First-principles data

gold dichloride (P-1) by r2SCAN+rVV10 -> elastic constant (C11) 32.9 GPa, elastic constant (C12) 8.1 GPa, elastic constant (C13) 17.9 GPa, elastic constant (C22) 27.5 GPa, elastic constant (C23) 15.1 GPa, elastic constant (C33) 38.8 GPa
NpPO<sub>4</sub> (P2<sub>1</sub>/c) by r2SCAN shifted to the HSE06 gap -> refractive index at 589 nm (along b) 1.83, refractive index at 589 nm (at 62° from c) 1.84, refractive index at 589 nm (at 26° from a) 1.86